Simulation summary

We ran r²SCAN on B2NP (Pmn21) (-0.75% uniaxial strain along [010]) and found that its E_strained − E_unstrained is 0.965 meV/atom and its uniaxial stress (+ tensile, − compressive) is -4.492 GPa.